Formula; Space group; System; Theory; Surface energy [J m-2]
Sc3S2 (0001); R-3m, no. 166; top layer Sc, then S, Sc and S; DFT-r2SCAN; 1.43